We ran r²SCAN+rVV10 on the (100) surface of RuSbI in P213 and found that its specific surface energy is 1.05 J/m^2.
We ran GGA-PBEsol on a (0 1 0) slab of orthorhombic N12 Sc11 Zn1 in Cmmm, No. 65 and found that its specific surface energy is 1.27 J/m^2.
When a (1 0 0) slab of monoclinic Cu11 O12 in C2/m, No. 12 is calculated with r²SCAN+U+rVV10, the specific surface energy is 0.39 J/m^2.
When a (1 0 2) slab of tetragonal Cu1 O1 Te1 Y1 in P4/nmm, No. 129 is calculated with r2SCAN meta-GGA, the specific surface energy is 0.52 J/m^2.
When a (1 0 0) slab of luzonite-type In3GaAs4 in P-43m, No. 215 is calculated with r²SCAN+rVV10, the specific surface energy is 0.91 J/m^2.
When the (121) surface of LiYGeSe4 in Pnma is calculated with r²SCAN+rVV10, the specific surface energy is 0.51 J/m^2.
When the (112) surface of Hf2TiAl in I4/mmm is calculated with r2SCAN meta-GGA, the specific surface energy is 1.83 J/m^2.
We ran r2SCAN meta-GGA on the (110) surface of Rb2NaGaF6 in Fm-3m and found that its specific surface energy is 0.53 J/m^2.
When the (40-1) surface of TaW2Mo in C2/m is calculated with r2SCAN meta-GGA, the specific surface energy is 3.27 J/m^2.
When the (331) surface of Tl2Pt2O7 in Fd-3m is calculated with r2SCAN meta-GGA (remark: may be polar), the specific surface energy is 1.62 J/m^2.
When a (0001) slab of hexagonal C5 Ta8 in P63mc, No. 186 is calculated with r2SCAN meta-GGA, the specific surface energy is 2.87 J/m^2.
When a (01-13) slab of trigonal C1 Hf2 in P-3m1, No. 164 is calculated with r2SCAN meta-GGA, the specific surface energy is 2.07 J/m^2.
When a (2 1 0) slab of tetragonal Cr2 O6 Rh1 in P42/mnm, No. 136 is calculated with r2SCAN meta-GGA, the specific surface energy is 1.47 J/m^2.
When a (10-14) slab of rhombohedral C1 F6 O2 Te1 in R-3, No. 148 is calculated with r²SCAN+rVV10, the specific surface energy is 0.08 J/m^2.
We ran r2SCAN meta-GGA on a (1 0 1) slab of tetragonal Ga3 Ni1 Sr1 in I4mm, No. 107 (no spin) and found that its specific surface energy is 1.06 J/m^2.
When a (0 0 1) slab of tetragonal Ru2 Tm3 in I4/mmm, No. 139 is calculated with r2SCAN meta-GGA, the specific surface energy is 0.69 J/m^2.
When a (1 3 0) slab of tetragonal Ag1 Ni4 O8 in I4/m, No. 87 is calculated with r2SCAN meta-GGA, the specific surface energy is 0.99 J/m^2.
We ran r2SCAN meta-GGA on a (3 2 0) slab of orthorhombic BeSiN2 (remark: may be polar) and found that its specific surface energy is 2.67 J/m^2.
When the (112) surface of ZrZn2Al in P4/mmm is calculated with r2SCAN meta-GGA, the specific surface energy is 1.89 J/m^2.
When a (11-22) slab of hexagonal Cu4 Li1 Th1 in P63mc, No. 186 is calculated with r2SCAN meta-GGA, the specific surface energy is 1.43 J/m^2.
When a (1 0 0) slab of half-Heusler ScRhTe is calculated with r2SCAN meta-GGA, the specific surface energy is 1.17 J/m^2.
When a (1 0 0) slab of monoclinic Co1 Os1 P7 Si1 in Pc, No. 7 (no spin) is calculated with r2SCAN meta-GGA (remark: may be polar), the specific surface energy is 1.36 J/m^2.
When a (2 1 0) slab of C15b NdMgNi4 is calculated with r2SCAN meta-GGA, the specific surface energy is 1.74 J/m^2.
When a (0 0 1) slab of monoclinic Ge16 Mg1 Na1 Rb13 in P21/c, No. 14 is calculated with r2SCAN meta-GGA (remark: perhaps lowered by a distortion), the specific surface energy is 0.26 J/m^2.
We ran r2SCAN meta-GGA on the (110) surface of Ba3PbN in Pm-3m and found that its specific surface energy is 0.41 J/m^2.
We ran r2SCAN meta-GGA on a (10-10) slab of hexagonal Er1 Mg1 Ni1 in P-62m, No. 189 (no spin) and found that its specific surface energy is 1.26 J/m^2.
When a (1 1 1) slab of orthorhombic Ba1 Sb2 Te4 in Cmcm, No. 63 is calculated with r²SCAN+rVV10, the specific surface energy is 0.38 J/m^2.
When a (10-14) slab of rhombohedral Ca2 Se1 Te1 in R-3m, No. 166 is calculated with r²SCAN+rVV10, the specific surface energy is 0.49 J/m^2.
When a (1 0 0) slab of orthorhombic Ge2 O6 Si1 in Ibam, No. 72 is calculated with r2SCAN meta-GGA, the specific surface energy is 1.18 J/m^2.
We ran r2SCAN meta-GGA on a (1 -1 0) slab of triclinic Nb38 O40 Ta1 in P1, No. 1 and found that its specific surface energy is 2.21 J/m^2.
We ran r²SCAN+rVV10 on a (10-11) slab of rhombohedral Rh3 Te8 in R-3, No. 148 and found that its specific surface energy is 0.78 J/m^2.
We ran r2SCAN meta-GGA on a (0 0 1) slab of monoclinic Ga3 Mg3 Ni1 in C2/m, No. 12 (no spin) and found that its specific surface energy is 0.89 J/m^2.